Simulation summary

Q: What does DFT-r2SCAN give for ScV4Ru5 (space group P4/mmm, #123)?
A: The Drude plasma frequency is 3.39 eV, the vF,rms is 2.53 ×10⁵ m/s, the ρ0λ product is 12.5 ×10⁻¹⁶ Ω m², the minimum plasma frequency is 1.61 eV, the largest principal plasma frequency is 3.99 eV and the resistivity–mean free path product along the best axis is 9.01 ×10⁻¹⁶ Ω m².

Q: What does r2SCAN+U give for Ba4FeTi2O10 (space group Cmce, #64)?
A: The electron density-of-states effective mass is 2.2 m_0, the effective density of states in the conduction band at 300 K is 8.3e+19 cm^-3, the energy of the next same-spin conduction band above the lowest conduction band is 0.00 eV, the energy distance to the bottom of the conduction band of opposite spin is 0.29 eV, the mh* is 13 m_0 and the hole DOS effective mass is 9.2 m_0.

Task: estimate the r2SCAN+rVV10 result for C10H16N2O8 (space group P-1, #2).
Answer: avg. Bader vol. (C) 7.8 Å^3, avg. Bader vol. (H) 4.0 Å^3, avg. Bader vol. (O) 16.4 Å^3 and avg. Bader vol. (N) 12.6 Å^3

Task: estimate the DFT-r2SCAN result for LaCo2Si (space group Cmcm, #63).
Answer: enthalpy of formation -0.39 eV atom⁻¹

Q: What does DFT-HSE06 give for Hf2ON2 (space group C2, #5)?
A: The calculated band gap Eg is 3.55 eV.

Q: What does DFT-r2SCAN give for monoclinic lithium metavanadate (space group C2/c, #15)?
A: The linear pressure coefficient of Eg is 9.4 meV/GPa, the calculated change in band gap per unit volumetric strain is -0.44 eV, the calculated derivative of the smallest direct gap with respect to ln V is -0.01 eV and the B is 47.0 GPa.

Task: estimate the DFT-r2SCAN result for PdAlO2 (space group R-3m, #166).
Answer: reflectance at 450 nm 29 %, reflectance at 550 nm 29 %, reflectance at 633 nm 34 % and reflectance at 650 nm 35 %

Q: What does DFT-r2SCAN give for LaY3Co8P8 (space group P4/mmm)?
A: The minimum cobalt–phosphorus bond distance d_min is 2.21 angstrom, the minimum yttrium–phosphorus bond distance d_min is 2.97 angstrom and the minimum lanthanum–phosphorus bond distance d_min is 3.15 angstrom.